Simulation summary

rhombohedral perovskite lanthanum aluminate, germanium hopping between interstitial positions, path: the lowest for long-range travel, charge 0; DFT-r2SCAN (remark: rough, as the host's stress is far from linear; depends on the cell's size; a rival form or path lies close; not checked against measurements); lowest eigenvalue of the saddle-point elastic dipole tensor relative to the orientation-averaged ground state (positive for lattice expansion): 4.7 eV; second-largest eigenvalue of the migration dipole tensor P_sad − ⟨P_gs⟩, ground state averaged over its orientations, positive sign for dilation: 13.4 eV; maximum eigenvalue of the elastic dipole difference P_saddle − ⟨P_gs⟩, with ⟨ ⟩ the average over orientations (positive = expansive): 34.0 eV